Simulation summary

* rutile SnO2 [P42/mnm], Os on Sn's site, charge +3, spin 1/2, about D2h symmetry, nucleus: Sn with 6 O at 2.03 to 2.18 Å, 3.24 Å from the atom with the most spin, mean of 2 alike: DD-PBE0 on HSE06 geometries Voronoi atomic spin population ρ 0.019 electrons
* zircon-type HfSiO4, vacancy–aluminum complex (VO–AlSi), charge 0, spin 1/2, about Cs symmetry, nucleus: Hf with 8 O at 2.11 to 2.28 Å, 3.63 Å from the atom with the most spin: PBEsol on HSE06 geometries (remark: the isotropic part lacks core polarization) ¹⁷⁷Hf Fermi contact hyperfine interaction 25.6 MHz, dipolar ¹⁷⁷Hf hyperfine coupling constant T (A∥ = a_iso + 2T) 1.57 MHz
* hydroxylated α-Al2O3 (0001) with a bridging OH density of 15.3 nm⁻², reaction O-H* + Zr(OMe)4 → O-Zr(OMe)3* + MeOH (first ligand exchange), 1.37 nm² cell: transition-state theory on rev-vdW-DF2//r2SCAN+rVV10 (remark: r2SCAN+rVV10 missed its lab check on barriers; the products lie above the transition state) log10 of the first-order rate constant in s⁻¹ for barrier crossing from the adsorbed state at 100 °C 9.8, log10 of the first-order rate constant in s⁻¹ for barrier crossing from the adsorbed state at 200 °C 10.5, log10 of the first-order rate constant in s⁻¹ for barrier crossing from the adsorbed state at 300 °C 10.9, log10 of the first-order rate constant in s⁻¹ for barrier crossing from the adsorbed state at 400 °C 11.2
* free-standing (101) slab of tetragonal (P42/nmc) Hf0.5Zr0.5O2 with 5 cation layers, indexed on a 3.6 × 3.6 × 5.2 Å cell, Hf and Zr in alternate planes, with 2 H2O taken up on each face per 45 Å² cell: r2SCAN on r2SCAN+rVV10 geometries (remark: not checked against measurements; it may have no barrier to the lower form; sensitive to the arrangement of H; only metastable) absolute vacuum-level difference between the two surfaces 0.16 eV
* MgO, vacancy–titanium complex (VO–TiMg), charge -1, spin 3/2, about C4v symmetry, nucleus: Mg with 5 O at 2.11 to 2.15 Å, 2.81 Å from the atom with the most spin, mean of 4 alike: r2SCAN on HSE06 geometries (remark: the isotropic part lacks core polarization) A_iso(²⁵Mg) -7.89 MHz, axial component b of the ²⁵Mg hyperfine tensor (A∥ = A_iso + 2b) -0.72 MHz
* hexafluorobutadiene adsorbed on Si0.5Ge0.5(100), with OH on each dimer's Si and H on its Ge, on alternate sides of the row, coverage 0.82 per nm², intact: r2SCAN+rVV10 (remark: one random arrangement of the alloy; at best metastable, as a reacted form is lower in r2SCAN+rVV10) E_def(surface) 0.01 eV, adsorbate distortion energy 0.01 eV, interaction energy between the deformed adsorbate and the deformed surface -0.52 eV, nonlocal dispersion contribution to the adsorption energy -0.26 eV
* clean aluminum (111) surface, ordered monolayer of the alkyne C20H38 (R-C≡CH → RCC* + ½ H2, R = octadecyl), 3.63 molecules per nm², 1 per cell: optB88-vdW on rev-vdW-DF2 geometries (remark: not checked against measurements; noisy by about 0.05 eV) Φ_bare 4.22 eV
* amorphous 1:3:6 indium-gallium-zinc oxide, Ga atom (bonded to 4 O; 2.83 Å from the defect) at an O vacancy (charge 0; the missing O was bonded to 1 Ga and 2 Zn; nearest metals Zn at 1.3 Å, Ga at 1.6 Å, Ga at 2.8 Å, Zn at 2.9 Å and Zn at 3.4 Å): LAK on r2SCAN geometries (remark: such values missed their lab check; a learned potential made the glass) gallium-71 quadrupolar coupling C_Q 11.2 MHz
* second transition state in the aqueous cleavage of the Si-O bond of Si(CH2CH2CF3)(OH)2-OSiH3 (a cluster model of a low-k film or a silane's monolayer) by OH⁻, 3 further explicit waters, etchant at 1 mol/L, associative path; at this point: Si-O breaks: ωB97M-V/SMD//B3LYP-D4 Si-O WBO (bond to leaving group) 0.24, central Si atomic charge (IAO) 1.79 e, IAO charge q(O) of the leaving atom -1.06 e
* (CH3)3CNH2* dissociation to CH3C(CH2)(CH3)NH2* + H* on CH2CHCHCH2/Mo(110) with 1.8 CH2CHCHCH2 species/nm², 1.12 nm² cell: optB88-vdW//rev-vdW-DF2 (remark: the same calculation in rev-vdW-DF2 missed its lab check on clean surfaces' barriers; the layer has a lower arrangement that the search missed; any barrier to entering the layer is left out) transition-state energy referenced to the vapour-phase reactant -0.54 eV
* α-cristobalite SiO2(101) with 4.9 single silanols per nm², band of the Si-O stretch of OH bonded to Hf and Si (one mode per cell) at the reacting site before the step O-HfCl3* + glycol → O-HfCl2(OCH2CH2OH)* + HCl (earlier: HfCl4 binds at O-H and loses Cl as HCl), 1.6 nm² cell: rev-vdW-DF2 average length of the stretching bonds 1.688 Å
* Pt(MeCp)Me3 adsorbed on GaN(0001), with NH2 on three in four of the top Ga atoms and NH3 on the rest, coverage 0.95 per nm², intact: RPBE-D3//r2SCAN+rVV10 (remark: not checked against measurements; the slab has an unscreened polarization field) adsorption energy (negative if bound) -0.61 eV
* the reaction O3* → O2* + O* on Ir(211) precovered with 9.1 O per nm², 1.09 nm² cell: optB88-vdW//rev-vdW-DF2 (remark: not checked against measurements; the layer rearranges into a higher form than its reference, and a lower one may exist; an adsorbed state may be short-lived; it may split as it lands; the layer has a lower arrangement that the search missed; the search may have missed a lower arrangement of the layer) ΔE of reaction with adsorbates at infinite separation -2.42 eV
* CHCHCH adspecies on the Si termination of Mo5Si3(110): rev-vdW-DF2 (remark: this method missed its lab check) formation energy relative to CH4(g) and H2(g) 2.89 eV
* amorphous GaZnO_x (Ga/Zn = 5/1), Zn atom (bonded to 4 O; to 5 O without the defect; 3.13 Å from the defect) at an O vacancy holding one H (charge +1; as H on metal; the missing O was bonded to 3 Ga; nearest metals Ga at 1.8 Å, Ga at 2.3 Å, Ga at 3.1 Å, Zn at 3.1 Å and Ga at 3.5 Å): r²SCAN (remark: such values missed their lab check; a learned potential made the glass) QCC C_Q for Zn-67 27.1 MHz, ηQ 0.85
* diamond cubic Si [Fd-3m], Pt on Si's site next to S on Si's site, in its lowest form at each charge: r²SCAN (remark: the spin is unsure) lowest eigenvalue of the elastic dipole tensor in charge state 0 (positive for lattice expansion) -5.6 eV, intermediate principal elastic dipole component, charge 0 (sign convention: positive = expansive) -5.6 eV, P1 in the 0 charge state (elastic dipole principal values ordered P1 ≥ P2 ≥ P3, positive for dilatation of the crystal) 3.4 eV
* ferroelectric orthorhombic HfO2, magnesium–lanthanum complex (MgHf–LaHf), in its lowest form at each charge: HSE (remark: the supercell may bias an open shell's anisotropy; not checked against measurements) ΔEf (q = 0) at a hydrostatic volume change ΔV/V0 = -1.5% 269 meV, ΔEf (q = 0) at a hydrostatic volume change ΔV/V0 = +1.5% -270 meV, E_form(ε_biax = -2%) − E_form(ε_biax = 0), (001) plane, q = 0 262 meV, E_form(ε_biax = +2%) − E_form(ε_biax = 0), (001) plane, q = 0 -317 meV, ΔE^f (q = 0, σ ∥ [100], ε = -1%) -63 meV, ΔE^f (q = 0, σ ∥ [100], ε = +1%) 57 meV
* a single Mg adatom on Pt(111): GGA-PBEsol (remark: the same calculation in r2SCAN+rVV10 missed its lab check on metal adatoms) adatom adsorption energy, E_ads = E(slab+atom) − E(slab) − E(atom) -3.260 eV
* an extra Re atom in amorphous Ti47N33O20, relaxed from the largest voids, mean over sites: r²SCAN (remark: not checked against measurements; a learned potential made the glass) solution energy with respect to elemental bulk Re 2.05 eV
* (2×2)-O/Ru(0001), 0.25 ML in hcp hollow sites, band of the antisymmetric C-H stretch of CH3 bonded to Al and Ru (one mode per cell) at the reacting site after the step AlMe3 → AlMe2* + Me*, 1.0 nm² cell: GGA-PBEsol (remark: not checked against measurements; the product may have lower forms) IR intensity per cell with the field normal to the surface 0.0 km/mol
* reaction Rh(acac)(cod)* → Rh(acac)* + cod* on Rh(211) precovered with 4.5 Si per nm², 1.78 nm² cell, acac: acetylacetonate, cod: 1,5-cyclooctadiene: rev-vdW-DF2 (remark: this method missed its lab check on clean surfaces' barriers; DFT didn't follow the whole path) intrinsic activation energy of the surface step, from the adsorbed reactant 1.01 eV, transition-state energy referenced to the vapour-phase reactant -2.18 eV
* an extra Co atom in silicon-rich hydrogenated amorphous silicon nitride (SiN:H) with 13% H, charge -1, Fermi level at mid-gap, mean over cells' lowest sites: r²SCAN (remark: not checked against measurements; the glass is a bond-switching model) solution energy with respect to elemental bulk Co 0.88 eV, E_sol (ref. free Co atom) -3.74 eV
* amorphous 1:4:1 indium-gallium-zinc oxide, O atom (bonded to 3 Ga; 1.93 Å from the defect) at an O vacancy holding two H (charge +2; as one H on metal and a hydroxyl; the missing O was bonded to 2 Ga and 1 Zn; nearest metals Ga at 1.8 Å, Ga at 1.9 Å, Zn at 2.6 Å, Ga at 2.9 Å and Ga at 3.7 Å): r²SCAN (remark: not checked against measurements; a learned potential made the glass; without the cell's charged background, about 0.2 eV higher per unit of positive charge; with the core hole its sign may differ) initial-state O 1s binding energy relative to the average for oxygen in the defect-free film 0.36 eV, ΔEB(O 1s, initial state) with respect to the same site in the defect-free cell 0.49 eV
* bare Co(0001) surface, reaction TiCl2* → TiCl* + Cl* (further dissociation; following TiCl4 → TiCl3* + Cl* and then TiCl3* → TiCl2* + Cl*; the grafted Ti is bonded to four Co of the surface), 0.84 nm² cell: transition-state theory on r2SCAN+rVV10 (remark: not checked against measurements) log10[k(100 °C)/s⁻¹] 3.7, log10[k(200 °C)/s⁻¹] 5.6, log10[k(300 °C)/s⁻¹] 6.9, log10[k(400 °C)/s⁻¹] 7.7
* SiBr2(CH3)2···Al(CH3)2Br product complex formed by gas-phase ligand exchange between SiBr3CH3 and Al(CH3)3, singlet: ωB97X-D3(BJ) relative entropy at 298 K and 1 bar (vs. separated reactants) -166.6 J/(mol K), Br···Al separation in the additional bonding contact between the reactants 2.66 Å, Mayer bond order (MBO) of the additional Br–Al bond linking the reactants 0.36, Hirshfeld charge of the first reactant fragment 0.01 e
* monoclinic ZrO2, iridium dopant on a zirconium site (IrZr), charge +2, spin 3/2, about C1 symmetry, nucleus: Zr with 7 O at 2.04 to 2.25 Å, 3.23 Å from the atom with the most spin: PBEsol on HSE06 geometries (remark: hardly checked against measurements for such a metal; the isotropic part lacks core polarization) axial hyperfine parameter b of ⁹¹Zr (defined by A∥ = a + 2b) -1.19 MHz
* decomposition of SiHBr2* to SiBr2* and H* on the Sc/Si-terminated (010) surface of ScSi indexed with c < a < b: harmonic transition-state theory on rev-vdW-DF2 (remark: this method missed its lab check on barriers; only an estimate, as no saddle converged) log10(k_rev/s⁻¹) at 300 °C, per site at unit coverages 8.8
* α-Sb2Te3, interstitial potassium (K_i): HSE06 + a hydrogenic model with r2SCAN's band mass (remark: an unsure finite-size correction; a lower state may be missing; spin-orbit coupling matters here, and is left out; this method missed its lab check) donor level (0/+1) above Ev 0.47 eV, donor level (0/+1) below Ec 0.00 eV
* clean β-Si3N4(10-10) surface, surface N atom (bonded to 2 Si, and to B of the adsorbate; level with the adsorbate-free surface's top heavy atom) beside reacted BCl3 (split into BCl2 (on N) and Cl (on Si)), coverage 0.76 per nm²: r2SCAN ΔSCF on r2SCAN+rVV10 geometries (remark: its lab check passed, but had no case like this; other products may be lower) N 1s core-level binding energy (CLBE, from the surface's pre-adsorption vacuum level, aligned to one measured peak) 403.62 eV, N 1s binding energy shift relative to the substrate peak 0.10 eV, initial-state part of BE(N 1s) − BE(substrate N 1s) -0.04 eV, N 1s XPS shift due to final-state effects, measured from the substrate's own peak 0.14 eV
* layered hexagonal (held flat) AlN with Ga on 4.17% of the cation sites and Gd on 4.17% of the cation sites, stress-free, one quasi-random Al44Ga2Gd2N48 cell: GGA-PBEsol (remark: not checked against measurements) total energy relative to the wurtzite structure 207.4 meV per formula unit
* GaAlAs2:S (P-4m2, [S] = 6.8×10²⁰ cm⁻³, 3.12% of As sites), ordered alloy, periodic array of neutral dopants, at the undoped r2SCAN lattice, no spin-orbit coupling: HSE06 on r2SCAN geometries (remark: not checked against measurements) shift of the valence band maximum on doping, referenced to the host atomic cores -0.073 eV, retained spectral weight at the valence band maximum (VBM) 97 %, sulfur character of the valence band edge 1.1 %, host-core-aligned shift of the conduction band minimum (CBM) with doping -0.097 eV, Bloch spectral weight of the CB edge 95 %, S share of the CB edge 2.0 %
* S diffusion along the coincidence interface of Ir(111) with bcc Ta(110), matched at 6:5 surface cells, rotated by 19.5°, Ta strained by 0.8% and -1.3%: GGA-PBEsol (remark: the same calculation in r2SCAN missed its lab check; an idealized interface; metastable, as the host can rebuild around the defect; the defect probably lies lower away from the interface) activation enthalpy of diffusion in the [-101] direction, including any defect formation enthalpy 0.57 eV, activation enthalpy of diffusion in the [1-21] direction, including any defect formation enthalpy 0.57 eV